[r2SCAN+rVV10] clean AlN(101̄0) surface, reaction SiH2Cl2(g) → SiH2Cl* + Cl* (dissociative adsorption; SiH2Cl goes to the N atom and Cl to the Al atom) at two bonded surface atoms (bare Al and bare N), simulation box cross-sectional area: 1.23 nm2 (remark: the path is probably at a poor site): length of the new Si-N bond in the product = 1.72 Å, length of the new Cl-Al bond in the product = 2.15 Å
[r2SCAN+rVV10] bare β-Si3N4(0001), reaction SiH3* → SiH2* + H* (further dissociation; following SiH3(NiPr2) → SiH3* + NiPr2*; the grafted Si is bonded to one N of the surface), simulation box cross-sectional area: 1.50 nm2: length of the new Si-N bond in the product = 2.00 Å